Computed values

## protonolysis reaction GeH(OH)3(g) + H2O(g) → Ge(OH)4(g) + H2(g)
transition-state theory with Eckart tunneling on PBE0-D3(BJ)//ωB97X-D3(BJ) results
remark: the same calculation in ωB97M-V missed its lab check on rates
common logarithm of the high-pressure limiting rate coefficient in cm³ molecule⁻¹ s⁻¹ at 100 °C: -34.1
common logarithm of the high-pressure limiting rate coefficient in cm³ molecule⁻¹ s⁻¹ at 200 °C: -30.0
common logarithm of the high-pressure limiting rate coefficient in cm³ molecule⁻¹ s⁻¹ at 300 °C: -27.3
common logarithm of the high-pressure limiting rate coefficient in cm³ molecule⁻¹ s⁻¹ at 400 °C: -25.3

## the reaction Ir(CH2CHCH2)3* → Ir(CH2CHCH2)2(CH2CHCH)* + H* on Ir(211) precovered with 7.7 CO per nm², 1.82 nm² cell
harmonic transition-state theory on optB88-vdW//rev-vdW-DF2 results
remark: the same calculation in rev-vdW-DF2 missed its lab check on clean surfaces' barriers; may be too fast, as any rise to the separated fragments isn't counted
200 °C forward rate constant, log10(k/s⁻¹): 5.1
300 °C forward rate constant, log10(k/s⁻¹): 6.5
400 °C forward rate constant, log10(k/s⁻¹): 7.4

## hydroxylated monoclinic HfO2 (-111) facet with 2.3 terminal OH and 2.3 μ-OH groups per nm², surface O atom (bonded to 2 Hf, and to Al of the adsorbate; 0.7 Å below the adsorbate-free surface's top heavy atom) beside the adsorbed product of the step O-AlMeCl* + H2O → O-AlCl(OH)* + CH4 (earlier: AlMe2Cl monomer binds at O-H and loses Me as CH4), adsorbate coverage of 0.76 per nm²
r2SCAN ΔSCF on r2SCAN+rVV10 geometries results
remark: its lab check passed, but had no case like this; the product may have lower forms
O 1s binding energy (referenced to the vacuum level of the adsorbate-free surface, calibrated to one measured line): 535.30 eV
O 1s core-level shift with respect to the substrate line: 0.10 eV
initial-state part of BE(O 1s) − BE(substrate O 1s): -0.48 eV
final-state component of the O 1s CLS (referenced to the substrate line): 0.58 eV

## (0001) surface of α-Al2O3, hydroxylated with 15.3 bridging OH per nm², reaction O-H* + ZnMe2 → O-ZnMe* + CH4 (first ligand exchange), in-plane supercell area of 1.37 nm²
r2SCAN+rVV10 results
remark: this method missed its lab check on barriers
E_act (adsorbed reactants → TS): 0.76 eV
TS energy relative to isolated reactants: -0.01 eV
Ea,rev (from adsorbed products): 1.57 eV
overall energy barrier including desorption (largest rise from any state to a subsequent one): 0.76 eV

## Mo3Si (space group Pm-3n, no. 223), vacancy-mediated migration of Ga, substitutional on the Mo site, paired with V_Mo
RPBE on r2SCAN geometries results
remark: the same calculation in r2SCAN missed its lab check; an upper bound
diffusion activation energy at constant vacancy concentration: 1.62 eV

## the reaction Zr(cyclo[C(CH2)CHCHCHCH])(MeCp)* → Zr(MeCp)* + cyclo[C(CH2)CHCHCHCH]* on Si-terminated ZrSi2(021) (axes c < a < b)
harmonic transition-state theory on RPBE//rev-vdW-DF2 results
remark: a lower path, on which other bonds change too, may exist; only an estimate, as no saddle converged
200 °C forward rate constant, log10(k/s⁻¹): -1.0
300 °C forward rate constant, log10(k/s⁻¹): 1.7
400 °C forward rate constant, log10(k/s⁻¹): 3.6
log10 of the reverse rate constant in s⁻¹ at 300 °C, per site at unit coverages: -3.8

## Si2Cl6* ⟶ SiCl2SiCl3* + Cl* on a 5.1 nm⁻² F-precovered, Si-terminated IrSi(011) surface (b < a < c), in-plane cell area 1.57 nm²
rev-vdW-DF2 results
remark: this method missed its lab check on clean surfaces' barriers; the saddle has no imaginary mode on a rigid slab; it binds differently on the clean surface
coverage-induced shift of the transition-state energy from its clean-surface value, both relative to the gas phase: 0.74 eV

## gaseous MnCp(CO)(SMe2)⁺, cation of: carbonyl(cyclopentadienyl)(dimethyl sulfide)manganese
ωB97M-V//ωB97X-D3(BJ) results
remark: a ground state's spin is unsure
spin multiplicity of the ground state: 6

## MoCl5(ads) → MoCl4(ads) + Cl(ads) on Mo(321) at an Al precoverage of 5.4 nm⁻², in-plane cell area 1.11 nm²
optB88-vdW//rev-vdW-DF2 results
remark: the same calculation in rev-vdW-DF2 missed its lab check on clean surfaces' barriers; the clean surface was searched harder than the layer; the clean surface's value is doubtful
coverage-induced shift of the transition-state energy from its clean-surface value, both relative to the gas phase: 2.09 eV

## a 3-atom Nb cluster on α-cristobalite SiO2(101) with 4.9 F per nm², lowest form found, unreacted with the surface
r2SCAN+rVV10 results
remark: this method missed its lab check; a much lower form may have been missed; rests on an intact structure that is metastable against reacting with the surface; the flat form isn't level
energy gain per atom on clustering of isolated adatoms (positive if clustering is favorable): 2.71 eV
single-atom removal energy, referenced to an isolated adatom on the surface: 4.12 eV
E_form per atom (vs. bulk metal): 3.61 eV
binding energy per atom relative to free atoms (positive = bound): 3.15 eV

## Ni(Me-amd)2 adsorbed on Ni/Si-terminated NiSi(111) precovered with 3.9 CH3 per nm², 1.54 nm² cell, Me-amd: N,N'-dimethylacetamidinate
optB88-vdW//rev-vdW-DF2 results
remark: the same calculation in rev-vdW-DF2 missed its lab check on clean surfaces; the layer rearranges into a higher form than its reference, and a lower one may exist
adsorption energy E_ads (negative = bound): -3.40 eV
change in E_ads with respect to the pristine surface (positive = less strongly bound): 1.57 eV

## pristine Rh(111) slab, band of the symmetric C-H stretch of CH3 bonded to Al and Rh (one mode per cell) at the reacting site before the step Cl* + AlMe2* → AlMe2Cl (earlier: AlMe2Cl monomer dissociates at its bond to Cl), in-plane cell area of 1.0 nm²
r2SCAN+rVV10 results
average length of the bonds undergoing the stretching vibration: 1.098 Å
Cartesian force constant of the bonded pair projected onto the bond axis: 28.9 eV/Å²

## boron grain-boundary diffusion along the CSL Σ5 (210)[001] symmetric tilt boundary in face-centred cubic copper
RPBE results
remark: the same calculation in r2SCAN missed its lab check; may depend on the cell's width
Em(B_i) along [1-20]: 1.20 eV

## third transition state in the aqueous cleavage of the Si-O bond of SiF-O at a corner of the prism Si6O9, on the edge between its two triangles, whose other corners bear H (a cluster model of SiO2) by HF, 3 further explicit waters, etchant at 1 mol/L, associative path; at this point: H transfer
B3LYP-D4/C-PCM results
distance between the central Si and the leaving O: 1.888 Å
magnitude of the imaginary vibrational frequency: 508 cm⁻¹

## individual Br atom on an unsupported graphene layer without defects
r2SCAN+rVV10 results
remark: r2SCAN+rVV10 missed the one such barrier measured; bonds of the sheet break open; may not be converged
ETS for permeation (relative to the free atom): 14.23 eV
ETS for penetration relative to ½ Br2: 15.39 eV

## tetragonal PbTiO3 (space group P4mm), interstitial Co, with the pure elements as reservoirs
DFT-HSE06 results
remark: a lower state may be missing; a hybrid suits this metal reservoir poorly; not checked against measurements
formation energy at the VBM for charge state -1: 5.43 eV